Task: estimate the DFT (r2SCAN) result for Ta2Zr2C3 (C2/m, No. 12).
Answer: shear modulus 136 GPa and Young's modulus 341 GPa

Task: estimate the derived from AMSET without the carriers' screening of phonons (r2SCAN's bands fitted to HSE06's, with spin-orbit coupling), and from the phonons' Boltzmann equation (r2SCAN) result for Cd2Si2SbAs3 (C2, No. 5).
Answer: peak figure of merit with electrons at 300 K for the calculated lattice 0.0409